Compound	Space group	System	Theory	Result
Rh4InSe8	I-4m2	-	HSE06	density of electronic states g(E) within roughly 0.4 eV on either side of the Fermi level 0.474 states/eV per atom
Pd5Cu2Sb	Fmmm	neutral Pd vacancy (site 1 of 3), calculated in a cell of 32 atoms	PBEsol	density of electronic states g(E) within roughly 0.4 eV on either side of the Fermi level 0.561 states/eV per atom
TiO	P-62m	Gd substituting for Ti (6-fold site), 1 in 18	PBEsol	density of electronic states g(E) within roughly 0.4 eV on either side of the Fermi level 0.164 states/eV per atom; spin polarization near the Fermi level -2.45 %; total spin moment per cell 6.91 Bohr magnetons; maximum spin magnetic moment on a single atom 6.777 Bohr magnetons
V3P	Pm-3n	Se substituting for P, 1 in 8	r2SCAN	substitution energy E_sub 1.45 eV
W3Mo2Si10	I4/mmm	-	optB88-vdW	density of electronic states g(E) within roughly 0.4 eV on either side of the Fermi level 0.126 states/eV per atom
Zr7TiCo4	P1	intermediate pair configuration	r2SCAN	minimum Ti–Ti separation 3.616 Å
TaSi2	P3112	Na substituting for Si, 1 in 18	r2SCAN	density of electronic states g(E) within roughly 0.4 eV on either side of the Fermi level 0.278 states/eV per atom
Mg4SnGe3N8	P1	-	PET-OMAD-S (machine-learned potential)	shear modulus (VRH average) 76.61 GPa; aggregate Young's modulus Y (VRH) 195.1 GPa; ω_max(Γ) of the simulation cell 735.7 cm-1; MgGeN2–MgSnN2 mixing energy (Pna21 endmembers as reference) 9.334 meV atom⁻¹; VRH Poisson's ratio 0.273; polycrystalline P-wave velocity 7.304 km/s